DFT results

1. HfZr2Se6 (space group R-3): r²SCAN+D3(BJ) highest zone-centre vibration of the computed cell 243.8 cm⁻¹
2. YAu2Mg2 (space group I4/mmm), on the lattice of YAu2Al2: DFT-PBEsol calculated band gap 0.00 eV
3. SnSi2 (space group Imma), -1.5% biaxial strain in the (001) plane: DFT (LDA) density of states within about 0.2 eV of the Fermi level 0.139 states/eV per atom
4. Ga3AlAsSb3 (space group Cm): sX-LDA calculated smallest direct gap 0.631 eV
5. NbMoVCrC2 (space group P4mm): vdW-DF3-opt1 volume 11.4 Å³/atom
6. ZrAgInAl (space group Pmmm): r²SCAN+SOC volume 19.2 Å³/atom
7. Mn2RuC6P6 (space group P-31m): DFT-HSE06 (remark: not the ground state) lowest optical phonon at the zone centre (negative if imaginary) 49.48 cm⁻¹
8. La2Ge2Se (space group R-3m), +2.25% shear strain between [0001] and [11-20]: PET-OMat-S (machine-learned potential) energy relative to the unstrained cell 1.657 meV/atom, shear stress 0.895 GPa
9. Bi4As2Se3S (space group Cm): PBEsol0 volume 26.4 Å³/atom
10. fergusonite lanthanum niobate, +1.6% uniaxial strain along [001]: DFT-PBEsol static dielectric constant 24.8; vs observed: unstrained LaNbO4 (C2/c): static permittivity 19.3 (ceramic, at microwave frequency)
11. BeInAlTe2Se2 (space group C2): DFT-r2SCAN volume 27.7 Å³/atom
12. TaRuRhGa (space group F-43m): HISS volume 14.5 Å³/atom
13. MoPt2-type VPt2, -1.5% biaxial strain in the (010) plane: DFT (LDA) density of states within about 0.2 eV of the Fermi level 0.666 states/eV per atom, mean Fermi velocity 4.866 10⁵ m/s
14. SrY2O4 (strontium yttrium oxide) (space group Fd-3m): DFT-r2SCAN hole mass (harmonic mean over directions) 1.536 m_e
15. La6MoO12 (space group R-3): DFT-r2SCAN (remark: without LO-TO splitting) highest zone-center phonon frequency 722 cm-1
16. SrYSn4 (space group I-4m2): DFT-HSE06 (remark: without LO-TO splitting) highest zone-center phonon frequency 183 cm-1
17. Y2HfP3 (space group I4/mmm): DFT-PBEsol (remark: doubtful: it relaxed to a cell whose proportions differ from the given one's by over 8%) density of states within about 0.4 eV of the Fermi level 0.254 states/eV per atom, highest zone-centre vibration of the computed cell 341.6 cm⁻¹
18. ZnCd2Al3Bi3S3 (space group Cm): SevenNet-0 (machine-learned potential) shear modulus (Hill average) 11.34 GPa, Young's modulus (Hill average) 30.91 GPa, Poisson's ratio (Hill average) 0.362, longitudinal speed of sound in a polycrystal 3.157 km/s, transverse speed of sound in a polycrystal 1.466 km/s, elastic Debye temperature 160.6 K
19. CsClF6 (space group R-3m), -1% uniaxial strain along [11-20]: r²SCAN+rVV10 volume 16.9 Å³/atom
20. V3Cr2W7 (space group Immm), +3.6% biaxial strain in the (100) plane: DFT-r2SCAN (remark: without LO-TO splitting) highest zone-center phonon frequency 300 cm-1
21. PtCu2Al (space group F-43m): PET-OMat-S (machine-learned potential) formation energy -0.46 eV/atom
22. SrPtZn (space group P6_3/mmc), on the lattice of BaPtZn: DFT-r2SCAN phonon-limited resistivity at 300 K 11.9 μΩ cm
23. TlSe-type InGaSe2: PET-OMAD-S (machine-learned potential) formation energy -0.47 eV/atom
24. BaSrLaRuO6 (space group R3): GAM (remark: not the ground state) hole mass (harmonic mean over directions) 3.239 m_e, largest spin moment on one atom 2.118 μB, energy of mixing from Ba2LaRuO6 and Sr2LaRuO6 in the R-3 structure 5.488 meV/atom